Simulation summary

r2SCAN+rVV10 with HSE06 band edges run on orthorhombic GeSe(100)/β-Li3Sb(110) heterojunction finished: Ev(film) - Ev(substrate) = -0.586 eV, Ec(film) - Ec(substrate) = -0.283 eV
r2SCAN+rVV10 run on trigonal Rb2PtC2(11-20)/trigonal La2O3(0001), lattice match 3 finished: work per unit area to separate the interface into two free surfaces = 0.665 J m-2, shortest nearest-neighbour distance across the interface = 2.83 Å, dipole potential step across the interface = -1.31 eV
r2SCAN run on La2(CN2)3 [C2/c, #15] finished: area of the smallest cell lattice-matched to silicon (111) to within 2% = 154 Å², strain ε at the optimal simple lattice match with Si(111) = 23.8 %
r2SCAN run on Pd/a-HfSiO4 (remark: a learned potential made the glass) finished: metal work function after separation from the dielectric = 4.91 eV, unrelaxed work of separation = 0.776 J m-2
r2SCAN+rVV10 run on cubic InP(110)/TiO2(110) (P42/mnm) finished: work per unit area to separate the interface into two free surfaces = 0.452 J m-2, shortest nearest-neighbour distance across the interface = 1.61 Å, dipole potential step across the interface = -0.878 eV
r2SCAN+rVV10 with HSE06 band edges run on MoSeTe/PtSSe van der Waals heterostructure finished: Ec(top layer) - Ec(bottom layer) = 0.397 eV
r2SCAN+rVV10 with HSE06 band edges run on P-62m TaN(10-10) on R-3m Ba3V2O8(0001) (remark: this method failed a lab check: a barrier's change between two metals on one substrate) finished: electron Schottky barrier = 0.517 eV, hole Schottky barrier = 4.83 eV
r2SCAN+rVV10 run on cubic MgS(100)/M-GdNbO4(010) finished: work per unit area to separate the interface into two free surfaces = 1.32 J m-2, shortest nearest-neighbour distance across the interface = 2.04 Å, dipole potential step across the interface = 0.263 eV
r2SCAN run on Na deposited on AlAs(001) finished: energy per unit interface area = -0.235 J m-2
r2SCAN run on calcite-type gallium borate finished: shear modulus G = 117 GPa, tensile modulus = 297 GPa
r2SCAN+rVV10 run on body-centered cubic Mo(110)/tetragonal NbO2(100) finished: shortest nearest-neighbour distance across the interface = 2.10 Å, dipole potential step across the interface = 0.959 eV
r2SCAN+rVV10 with HSE06 band edges run on C2/m Sc2Si2O7(110) on P-4m2 InGaAs2(100) [zincblende (110)] finished: Ev(film) - Ev(substrate) = -3.65 eV, Ec(film) - Ec(substrate) = 2.18 eV
r2SCAN+rVV10 run on rutile-type IrO2(110)/orthorhombic PtGe2(101) finished: work per unit area to separate the interface into two free surfaces = 2.21 J m-2, shortest nearest-neighbour distance across the interface = 1.84 Å, V_CPD = 1.27 eV
r2SCAN+rVV10 run on Fm-3m TiN(100) on Cmcm CaPtO3(010), fit 3 (remark: this method failed a lab check: work of separation) finished: work per unit area to separate the interface into two free surfaces = 1.63 J m-2
r2SCAN run on MoZnAl2 [I4/mmm] finished: net magnetic moment μ = 0.00 μB per atom
r2SCAN+rVV10 run on Pm-3m TmMg(100) on Fm-3m LuS(100) finished: work per unit area to separate the interface into two free surfaces = 2.33 J m-2, shortest nearest-neighbour distance across the interface = 2.65 Å, V_CPD = 0.751 eV
r2SCAN+rVV10 run on CrSi2-type NbGe2(0001)/orthorhombic RuGa2(010) finished: shortest nearest-neighbour distance across the interface = 2.43 Å, dipole potential step across the interface = -0.624 eV
HSE06+SOC run on interface of Si0.5Ge0.375Sn0.125 with Si1−xGex (x = 0.5625), strained to Si (001) finished: Ec(second layer) - Ec(first layer) = 0.0795 eV, Ev(first layer) - Ev(second layer) = 0.202 eV, computed Eg(first layer) = 0.452 eV, computed Eg(second layer) = 0.733 eV
r2SCAN run on Ca2Pb3O8 [R-3m, #166] finished: D_calc = 6.91 g cm⁻³, ΔE vs. competing phases = 19 meV atom⁻¹, E_coh per atom = 4.43 eV/atom
r2SCAN+rVV10 with HSE06 band edges run on B1 ErAs(100) contact on hexagonal InGaO3(0001), lattice match 2 (remark: this method failed a lab check: a barrier's change between two metals on one substrate; 4f levels left out) finished: electron Schottky barrier = -0.0144 eV, hole Schottky barrier = 3.31 eV
r2SCAN+rVV10 run on trigonal BaMg2P2(10-11)/tetragonal CuInSe2(101) finished: work per unit area to separate the interface into two free surfaces = 0.698 J m-2, shortest nearest-neighbour distance across the interface = 2.15 Å, dipole potential step across the interface = -1.23 eV
r2SCAN+rVV10 with HSE06 band edges run on corundum-type Mg4Nb2O9(0001)/antifluorite Na2Te(111) heterojunction finished: Ev(film) - Ev(substrate) = -2.10 eV, Ec(film) - Ec(substrate) = 0.429 eV
r2SCAN+rVV10 with HSE06 band edges run on trigonal SnSe2(0001)/rhombohedral InSe(0001) heterojunction finished: Ev(film) - Ev(substrate) = -0.824 eV, Ec(film) - Ec(substrate) = -0.679 eV
r2SCAN+rVV10 with HSE06 band edges run on Fm-3m Au(110) on Ia-3 Lu2O3(110) (remark: this method failed a lab check: a barrier's change between two metals on one substrate) finished: electron Schottky barrier = 2.96 eV, hole Schottky barrier = 2.75 eV